- solid Ru(C9H12)(C10H8) (C9H12 has SMILES C1=CC2CC=CC(C1)C2, C10H8 has SMILES c1ccc2ccccc2c1), molecular crystal, sp. gr. P-1, Z(primitive) = 2: rev-vdW-DF2 (remark: this method missed its lab check on differences between like compounds) vibrational zero-point energy of the vapour relative to the solid -2.7 kJ/mol
- gaseous P4⁻, doublet, anion of: tetraphosphorus: ωB97X-D3(BJ) lowest Hirshfeld partial charge on any P atom -0.32 e, Hirshfeld charge of the most positive phosphorus atom -0.18 e, minimum Hirshfeld atomic spin population ρ<sub>s</sub>(P) 0.03, maximum Hirshfeld atomic spin population for P 0.47
- Mg substituting for Al at the Σ5 (310)[001] symmetric tilt grain boundary in CsCl-type NiAl, one solute atom per 0.78 nm²: RPBE (remark: not checked against measurements) solute binding energy at the most stable site relative to a substitutional site in bulk NiAl, negative if bound -0.37 eV
- gas-phase dissociation SnMe3(OSiMe3) → SnMe3 + OSiMe3: ωB97M-V//ωB97X-D3(BJ) (remark: not checked against measurements) ΔE<sub>diss</sub>(0 K) 4.34 eV